Q: What does DFT-LDA give for CsKCa2P2 (cesium potassium calcium phosphide) (Pmmm)?
A: The calculated band gap is 0.00 eV.

Task: estimate the DFT (PBEsol) result for WMo3 intermetallic (P4/mmm).
Answer: volume 15.4 Å³ per atom